{"formula": "H interstitial at the SiO2/Si0.75Ge0.25(001) interface (Si0.75Ge0.25 strained to Si)", "case": "d = 5.4 Å from interface 1 into a-SiO2, bonding: 1 O (q = +1), 1 Si (q = -1)", "xc": "hybrid DFT (HSE06)", "remark": "one site in one model; a metastable level; its depth differs with its charge; this method missed its lab check", "(0/-1) charge transition level above the VBM of Si0.75Ge0.25 [eV]": 0.22, "(0/-1) charge transition level below the CBM of Si0.75Ge0.25 [eV]": 0.69, "(0/-1) charge transition level above the a-SiO2 VBM [eV]": 4.29, "depth of the (0/-1) defect level below the conduction band edge of amorphous SiO2 [eV]": 3.19}
{"formula": "a Si dangling bond (backed by two Ge and one Si) with Al in place of the Si near the interface of HfO2/SiO2 on Si0.75Ge0.25(001) strained to Si", "case": "0.6 Å into the Si0.75Ge0.25 from interface 4, the lower (001) face of Si0.75Ge0.25 against SiO2", "xc": "TASK", "remark": "one site in one model; one charge is only metastable; the same calculation in HSE06 missed its lab check", "(0/-1) charge transition level above the VBM of Si0.75Ge0.25 [eV]": 1.00}
{"formula": "V_Si near the fully strained Si0.75Ge0.25/Si(001) heterointerface", "case": "Si0.75Ge0.25 side of interface 1, d = 7.6 Å, NN = 1 Ge + 3 Si", "xc": "HISS", "remark": "one site in one model; the same calculation in HSE06 missed its lab check", "(+1/0) charge transition level above the VBM of Si0.75Ge0.25 [eV]": 0.12, "(0/-1) charge transition level above the VBM of Si0.75Ge0.25 [eV]": 0.73, "(-1/-2) charge transition level above the VBM of Si0.75Ge0.25 [eV]": 1.05}